First-principles data

Formula & Symmetry & Method & Result \\
\hline
La3O4I & P4/mmm & SG4 & C33 64.80 GPa; C44 15.08 GPa; ν (Hill average) 0.275; v_L (polycrystal) 3.950 km/s; S-wave velocity of the polycrystalline material 2.201 km/s; Debye temperature from elastic constants 268.0 K \\
NaLi2I3Br6 & C2/m & HSE06 & CBM effective mass 0.37 m_0 \\